Calculated properties

## trigonal Fe$_{2}$PdBr$_{6}$Cl$_{2}$ in P$\bar{3}$, no. 147
r2SCAN+U+rVV10 results
atomic volume: 30 Å³/atom